LDA gives a (101̄0) slab of SnCu (~11 Å thick, outermost Sn replaced by Pt) a computed band gap Eg of 0.00 eV.
PBEsol gives neutral argon at an interstitial site (Arᵢ) in 2H-SiGe (Si-rich case, periodic cell with 36 atoms) a defect formation enthalpy ΔHf of 3.92 eV.
r2SCAN predicts that an indium-for-aluminum substitution (InAl) (next to 9 Al and 5 Ru) in Ru₂Al₃ (I4/mmm) (1/27 substitution) has a near-Fermi-level density of states (DOS, window half-width ≈ 0.4 eV) of 0.287 states/eV per atom.
SCAN predicts that Pt3TeSSe4 (Cm) (remark: doubtful) has a near-Fermi-level density of states (DOS, window half-width ≈ 0.4 eV) of 0.203 states/eV per atom.